SevenNet-0 (machine-learned potential) run on AlN (space group F-43m), (110) face, film thickness 10.8 Å finished: surface energy σ = 2.16 J m-2
DFT (PBEsol) run on HfSn3O8 (space group P2/m) finished: lattice constant a = 4.791 Å, lattice parameter b = 3.206 Å, lattice parameter c = 9.578 Å, ρ = 7.480 g/cm^3, mean NN distance = 2.070 Å, conventional unit cell angle β = 90.22 deg
r2SCAN meta-GGA run on Zr2NbCN2 (space group Imm2) finished: N(E) within ~0.4 eV of EF = 0.327 states/eV per atom
DFT (PBE) run on Cr23C6-type Ni23B6, neutral native Ni interstitial, supercell of 29 atoms (remark: doubtful) finished: N(E) within ~0.4 eV of EF = 1.007 states/eV per atom, spin polarisation near the Fermi level = -2.58 %
HSE06@PBE run on PbSbAsO6 (space group P312), (11-20) face, film thickness 5.2 Å finished: calculated E_gap = 4.40 eV
PBEsol+D3 run on Hg2Sb2Se5S, sheet finished: valence band maximum below the vacuum level = 5.51 eV
DFT (PBE) run on ordered Si2.25Ge0.75N4 (space group P1) finished: calculated largest eigenvalue gap in the neighborhood of the Fermi level = 4.051 eV, calculated gap between the highest occupied and lowest unoccupied levels = 4.051 eV
PET-MAD-S 1.6 (machine-learned potential) run on ZnGa2S4 (space group I-42m), (101) face, film thickness 18.6 Å finished: surface energy σ = 0.63 J m-2
DFT-LDA run on Ni2AsI (space group P-6m2), (11-20) face, film thickness 3.7 Å finished: surface energy σ = 0.51 J m-2
WC run on ordered MgSe0.4Te0.6 (space group C2/m), substitutional Mn impurity at the Mg site (site 3 of 3), 1-in-15 replacement (remark: doubtful: it includes the strain energy of another functional's geometry) finished: substitution energy E_sub = 1.91 eV
DFT (PBE) run on chalcopyrite CuInSe2 (space group I-42d), (110) face, film thickness 4.1 Å finished: mean NN distance = 2.456 Å, distance between the top and bottom atomic planes of the slab = 2.696 Å, shortest interatomic distance = 2.347 Å
DFT (PBE) run on BiFe2AlO6 (space group R3), neutral vacancy on the Bi sublattice, supercell of 40 atoms finished: average outward displacement of the defect's nearest neighbors = 0.022 Å, maximum host-atom displacement Δr_max = 0.346 Å